1. SrY2Se4 [Pnma]: r2SCAN+rVV10 electron density of states mass 0.61 m_e, effective density of conduction states at 300 K 1.2e+19 per cm³, distance to the next conduction band 0.22 eV, hole mass 0.74 m_e, hole density of states mass 1.2 m_e, effective density of valence states at 300 K 3.2e+19 per cm³
2. Ca2B5O9Br [Pnn2]: r2SCAN mean electron effective mass 0.65 electron masses
3. Pd8PtZn2 [C2/m]: r2SCAN plasma frequency 3.51 eV, rms Fermi velocity 2.54 ×10⁵ m/s, resistivity times mean free path 12.7 ×10⁻¹⁶ Ω m², lowest plasma frequency 3.08 eV, highest plasma frequency 3.84 eV, resistivity times mean free path along best axis 11.3 ×10⁻¹⁶ Ω m²
4. BaCaMg [P4/nmm]: r2SCAN quadrupole coupling size (Ca) 0.267 MHz, highest NQR line (Ca) 0.057 MHz, field gradient Vzz (Mg) -0.27 ×10²¹ V/m², field gradient's asymmetry (Mg) 0.00, quadrupole coupling size (Mg) 1.28 MHz, highest NQR line (Mg) 0.384 MHz
5. MnZrS4 [P2/m]: r2SCAN+rVV10 hole density of states mass 1.8 m_e, effective density of valence states at 300 K 5.9e+19 per cm³, distance to the next valence band of its spin 0.04 eV
6. Nb9O21(PO4) [I-4]: r2SCAN hydrostatic bulk modulus 170 GPa
7. Cs2NiBr5 [I4mm]: r2SCAN+U+rVV10 nearest neighbours (Ni–Br) 2.41 Å, nearest neighbours (Cs–Br) 3.68 Å
8. SrCaSn2Te4 [P2/m]: r2SCAN+rVV10 shifted to the HSE06 gap refractive index at 589 nm (perpendicular to the ab plane) 3.87, refractive index at 589 nm (along b) 4.36, refractive index at 589 nm (along a) 4.38
9. La2MgNi16 [R3m]: r2SCAN field gradient Vzz (Mg) 1.13 ×10²¹ V/m², field gradient's asymmetry (Mg) 0.00, quadrupole coupling size (Mg) 5.45 MHz, highest NQR line (Mg) 1.63 MHz
10. SnCO3 [Pnma]: r2SCAN+rVV10 gap slope with pressure -117 meV/GPa, theoretical gap slope with log volume 2.47 eV, theoretical least direct gap slope with log volume 2.87 eV, hydrostatic bulk modulus 21.0 GPa
11. C15H17N3O5 [P2_1]: r2SCAN+rVV10 distance to the next valence band 0.00 eV
12. Co4Ni7Rh [P-1]: r2SCAN states at the Fermi level per eV per atom of its element (Co 3d) 0.79, states at the Fermi level per eV per atom of its element (Ni 3d) 0.78, states at the Fermi level per eV per atom of its element (Rh 4d) 0.80
13. K4Y3NpSe8 [R-3m], 237Np Mössbauer effect: r2SCAN+rVV10 isomer shift against NpAl2 (Np) 22 mm/s
14. larsenite (PbZnSiO4): r2SCAN nearest neighbours (Si–O) 1.61 Å, nearest neighbours (Zn–O) 1.89 Å, nearest neighbours (Pb–O) 2.27 Å
15. Pt2BiTe [P-3m1]: r2SCAN+rVV10 mean Bader charge (Pt) -0.53 e, mean Bader charge (Bi) 0.81 e, mean Bader charge (Te) 0.25 e
16. KCuMnCl6 [C2]: r2SCAN+U+rVV10 nearest neighbours (Cu–Cl) 2.25 Å, nearest neighbours (Mn–Cl) 2.27 Å, nearest neighbours (K–Cl) 3.04 Å